First-principles data

crystal  symmetry  system  theory  remark  result
alpha-germanium telluride  -  F in an interstitial position  DD-RSH-CAM + a hydrogenic model with r2SCAN's band mass  a lower state may be missing; spin-orbit coupling matters here, and is left out; this method missed its lab check  (0/-) thermodynamic transition level above the valence band edge 0.00 eV; (0/-) thermodynamic transition level below the conduction band edge 0.55 eV
interstitial O in amorphous In-Zn oxide (In:Zn = 1:3)  -  at a site where it rests at charge 0 as a peroxide ion, with O bonded to Zn at 2.06 Å, Zn at 2.06 Å, In at 2.40 Å, and O bonded to Zn at 1.96 Å, Zn at 2.16 Å, Zn at 2.24 Å  HSE06 (relaxed in HSE06)  a learned potential made the glass; not checked against measurements, and a related check on crystals missed; one site in one model; includes a lasting rearrangement of the glass  (0/2-) thermodynamic transition level above the valence band edge 1.49 eV
orthorhombic germanium selenide  -  Si atom occupying a Se lattice site  DD-RSH-CAM  -  (0/2-) thermodynamic transition level above the valence band edge 0.53 eV; (0/2-) thermodynamic transition level below the conduction band edge 0.77 eV
GeSi3  P-4m2, No. 115  Ga atom occupying a Ge lattice site, ordered alloy  r2SCAN with HSE06 band edges + a hydrogenic model with r2SCAN's band mass  this method missed its lab check  (0/-) thermodynamic transition level above the valence band edge 0.03 eV; (0/-) thermodynamic transition level below the conduction band edge 0.90 eV
an adatom of S on free-standing monolayer GeS (puckered)  -  -  rev-vdW-DF2  such values missed their lab check  (+/0) thermodynamic transition level above the valence band edge -0.23 eV; (+/0) thermodynamic transition level below the conduction band edge 1.89 eV; ε(+1/0) vs. vacuum -5.39 eV; (0/-) thermodynamic transition level above the valence band edge 1.55 eV; (0/-) thermodynamic transition level below the conduction band edge 0.10 eV; ε(0/-1) vs. vacuum -3.60 eV
interstitial O in amorphous In-Zn oxide (In:Zn = 1:1)  -  at a site where it rests at charge 0 as a peroxide ion, with O bonded to Zn at 1.96 Å, In at 2.13 Å, and O bonded to Zn at 1.92 Å, In at 2.35 Å  HSE06 (relaxed in HSE06)  a learned potential made the glass; not checked against measurements, and a related check on crystals missed; one site in one model  (0/2-) thermodynamic transition level above the valence band edge 1.21 eV
4H-silicon carbide  -  complex formed by a P atom occupying a C lattice site and the Si vacancy, at the h site of Si and the k site of C, spin moment 1 μB in charge state 0 and 0 μB in charge state -1  HSE  the same atoms are lower as another defect; the spin is unsure; it has rearranged away from the named sites; one charge would lose its carrier to a band  (0/-) thermodynamic transition level above the valence band edge 3.21 eV; (0/-) thermodynamic transition level below the conduction band edge -0.06 eV
HfZrO4 (HZO)  Pc, No. 7  Mn atom occupying a Hf lattice site, overall spin moment 4 μB when the defect charge is -1, 5 μB when it is -2  DD-r2SCAN  -  (-/2-) thermodynamic transition level above the valence band edge 2.98 eV; (-/2-) thermodynamic transition level below the conduction band edge 3.36 eV
ZnInGaO4  R3m  Mg on In's site  DD-RSH-CAM  a charge may not be stable; the carriers may be the host's own; the host's gap may be too wide; this method missed its lab check  (+/0) thermodynamic transition level above the valence band edge 1.60 eV; (+/0) thermodynamic transition level below the conduction band edge 2.87 eV
As2Se3  C2/m  Zr on As's site, on the 4i site with 6 Se neighbours at a mean 2.68 Å  DD-RSH-CAM  less sure for a partly filled d or f shell; this method missed its lab check  (+/-) thermodynamic transition level above the valence band edge 0.78 eV; (+/-) thermodynamic transition level below the conduction band edge 0.16 eV
m-hafnium oxide  -  Pb atom occupying a Hf lattice site, overall spin moment 0 μB when the defect charge is 0, 1 μB when it is -1  HSE  one charge is never the lowest (negative U)  (0/-) thermodynamic transition level above the valence band edge 3.36 eV; (0/-) thermodynamic transition level below the conduction band edge 2.36 eV
AlN (aluminum nitride)  -  Ti atom occupying an Al lattice site, global-minimum configuration found for each charge state  r²SCAN  not checked against measurements  (+/0) thermodynamic transition level above the valence band edge 3.23 eV; pressure coefficient of the (+1/0) charge transition level with respect to the valence band edge 11 meV/GPa; pressure coefficient of the energy separation from the (+1/0) level up to the CBM 31 meV/GPa